DFT results

- ordered Zr0.5Ti0.5PdSi [R3m, No. 160]: DFT (r2SCAN) absorption edge at α = 10 μm⁻¹ 1.658 eV, R(589 nm) 55.98 %, n(589 nm) 5.689, k at 589 nm 2.635, n(193 nm) 1.785, k at 193 nm 2.623
- SnS2O8 [C2/m, No. 12]: r2SCAN+rVV10 absorption edge at α = 10 μm⁻¹ 4.902 eV, R(589 nm) 7.226 %, n(589 nm) 1.735, k at 589 nm 0.000, n(193 nm) 1.850, k at 193 nm 0.247
- CsK2TlCl4 [P2/m]: TASK absorption edge at α = 10 μm⁻¹ 6.471 eV, R(589 nm) 4.884 %, n(589 nm) 1.567, k at 589 nm 0.000, n(193 nm) 2.070, k at 193 nm 0.095
- AuCl3 [P2_1/c, No. 14], under +1.5% shear between [001] and [010]: HSE06+D3(BJ) absorption edge at α = 10 μm⁻¹ 2.816 eV, R(589 nm) 16.78 %, n(589 nm) 2.388, k at 589 nm 0.000, n(193 nm) 0.914, k at 193 nm 0.224
- akimotoite (MgSiO3), -3% (11-20) biaxial strain: DFT (r2SCAN) absorption edge at α = 10 μm⁻¹ 8.423 eV, R(589 nm) 6.825 %, n(589 nm) 1.707, k at 589 nm 0.000, n(193 nm) 1.853, k at 193 nm 0.000; vs experimental value: unstrained MgSiO3 (clinoenstatite): refractive index = 1.66 (at 589 nm, single value)
- AlSeCl [Pmmn]: MS1 absorption edge at α = 10 μm⁻¹ 4.018 eV, R(589 nm) 16.56 %, n(589 nm) 2.372, k at 589 nm 0.000, n(193 nm) 2.637, k at 193 nm 0.847
- Fr2TeCl6 [Fm-3m, No. 225], (110) biaxial strain, ε∥ = +2.4%, ε⊥ = 0: DFT-PBEsol absorption edge at α = 10 μm⁻¹ 2.960 eV, R(589 nm) 14.71 %, n(589 nm) 2.244, k at 589 nm 0.000, n(193 nm) 1.436, k at 193 nm 0.145
- ordered Mg0.5Zn0.25Cd0.25O [C2/m, No. 12], in the unit cell of Mg2ZnGeO4: hybrid DFT (HSE06) absorption edge at α = 10 μm⁻¹ 4.571 eV, R(589 nm) 9.784 %, n(589 nm) 1.910, k at 589 nm 0.000, n(193 nm) 2.115, k at 193 nm 0.453
- InNbO4 [P2/c]: LAK absorption edge at α = 10 μm⁻¹ 4.070 eV, R(589 nm) 15.71 %, n(589 nm) 2.313, k at 589 nm 0.000, n(193 nm) 1.893, k at 193 nm 1.165
- GeH4 [I-43m]: r2SCAN+D3(BJ) absorption edge at α = 10 μm⁻¹ 6.907 eV, R(589 nm) 5.950 %, n(589 nm) 1.645, k at 589 nm 0.000, n(193 nm) 2.265, k at 193 nm 0.000
- ScSiO [R-3m], on the lattice of YSiO: DFT-PBEsol absorption edge at α = 10 μm⁻¹ 1.232 eV, R(589 nm) 40.60 %, n(589 nm) 4.075, k at 589 nm 1.298, n(193 nm) 1.479, k at 193 nm 2.154
- CdBe7S5Se3 [P3m1, No. 156]: r2SCAN+rVV10 absorption edge at α = 10 μm⁻¹ 4.732 eV, R(589 nm) 17.99 %, n(589 nm) 2.473, k at 589 nm 0.000, n(193 nm) 3.816, k at 193 nm 1.487
- Pb2Hf2ZrO8 [C2/m, No. 12]: DFT-PBEsol absorption edge at α = 10 μm⁻¹ 3.865 eV, R(589 nm) 16.73 %, n(589 nm) 2.384, k at 589 nm 0.000, n(193 nm) 2.141, k at 193 nm 1.645
- Zn2Cd2S2SeTe [Ama2]: DFT (r2SCAN) absorption edge at α = 10 μm⁻¹ 2.965 eV, R(589 nm) 21.60 %, n(589 nm) 2.730, k at 589 nm 0.127, n(193 nm) 1.946, k at 193 nm 1.919
- CuAu-ordered CuInS2 [P-4m2, No. 115], (001) biaxial strain, ε∥ = +1.6%, ε⊥ = 0: hybrid DFT (HSE06) absorption edge at α = 10 μm⁻¹ 2.791 eV, R(589 nm) 20.17 %, n(589 nm) 2.612, k at 589 nm 0.203, n(193 nm) 2.389, k at 193 nm 1.411; vs experimental value: unstrained CuInS2 (chalcopyrite, I-42d): refractive index = 2.6
- WTeO6 [R-3]: GW (G0W0@PBE) absorption edge at α = 10 μm⁻¹ 4.132 eV, R(589 nm) 15.80 %, n(589 nm) 2.319, k at 589 nm 0.000, n(193 nm) 1.617, k at 193 nm 1.168